Simulation summary

Ti₂Pd₂InBi (I-42d, #122) was studied in r²SCAN, where its effective mass of electrons in the (001) plane equals 1.1 m₀ and its electron effective mass along c equals 1.1 m₀.

Sr6PN2F3 (C2/m) was studied in HSE06, where its calculated lowest direct bandgap equals 2.10 eV and its calculated SOC-corrected band gap equals 1.96 eV.

Within r²SCAN, Sr₂Zn₂Ge (C2/m, #12) is found to have a bare plasma frequency ωpl of 2.22 eV, a root mean square (RMS) electron velocity on the Fermi surface of 3.79 ×10⁵ m/s, an interconnect figure of merit ρλ of 40.6 ×10⁻¹⁶ Ω m², a plasma frequency along the direction where it is lowest of 1.74 eV, a maximum plasma frequency of 2.74 eV and a ρλ product along the best axis of 28.3 ×10⁻¹⁶ Ω m².

MnZn₅ (Cm, #8) was studied in r²SCAN, where its bare plasma frequency ωpl equals 4.13 eV, its root mean square (RMS) electron velocity on the Fermi surface equals 5.11 ×10⁵ m/s, its interconnect figure of merit ρλ equals 16.1 ×10⁻¹⁶ Ω m², its plasma frequency along the direction where it is lowest equals 3.67 eV, its maximum plasma frequency equals 4.59 eV and its ρλ product along the best axis equals 13.1 ×10⁻¹⁶ Ω m².